First-principles data

Q: What does DFT (PBEsol) give for a (110)-oriented surface of Y-Ag-Al compound Y3Ag2Al (space group P4/mmm, no. 123) (10.1 Å thick film)?
A: The work function φ is 3.5 eV.

Q: What does DFT (PBEsol) give for a neutral Te monovacancy (7-fold site) in Sc7As2Te2 (space group Imm2, no. 44) (33-atom cell, chemical potentials of the pure elements)?
A: The defect formation energy is 3.8 eV.